First-principles data

## ThCaI2Br4 [C2]
rVV10 results
bulk modulus B_0: 17 GPa

## Ti4MgCaO8 [Amm2]
MACE-MPA-0 (machine-learned potential) results
bulk modulus B_0: 188 GPa

## Cu3Ag2Ta [P4mm]
MACE-MPA-0 (machine-learned potential) results
bulk modulus B_0: 114 GPa

## Au2BaO2 [I4_1/amd]
PET-OMat-S (machine-learned potential) results
bulk modulus B_0: 59 GPa

## HgCdO2 [R-3m]
PBEsol results
bulk modulus B_0: 90 GPa

## Cu2Pt3La [P6/mmm]
MACE-MPA-0 (machine-learned potential) results
bulk modulus B_0: 149 GPa

## Mn3WMo2Nb3Ta3 [Imm2]
MACE-MPA-0 (machine-learned potential) results
bulk modulus B_0: 259 GPa

## GaAlNi4Zr4Sb2 [I-4]
PBEsol results
bulk modulus B_0: 137 GPa